Ziman's formula (on r2SCAN's electron-phonon coupling, with PBEsol's spin-orbit correction) gives orthorhombic Hf₂NbC₃ (space group Immm, No. 71) (spin-orbit: if heavy) a d ln ρe-ph/dT at room temperature (r2SCAN, SOC-corrected where applicable) of 0.452 % per K.
Ziman's formula (on r2SCAN's electron-phonon coupling, with PBEsol's spin-orbit correction) predicts that orthorhombic NbTe₃ (space group Cmcm, No. 63) has a d ln ρe-ph/dT at room temperature (r2SCAN, SOC-corrected where applicable) of 0.351 % per K.
Ziman's formula (on r2SCAN's electron-phonon coupling, with PBEsol's spin-orbit correction) predicts that Hf2Pd3Zn (space group P4mm) has a d ln ρe-ph/dT at room temperature (r2SCAN, SOC-corrected where applicable) of 0.347 % per K.
Ziman's formula (on r2SCAN's electron-phonon coupling, with PBEsol's spin-orbit correction) gives cubic TaW₇ (space group Im3̄m, No. 229) (spin-orbit: if heavy) a d ln ρe-ph/dT at room temperature (r2SCAN, SOC-corrected where applicable) of 0.369 % per K.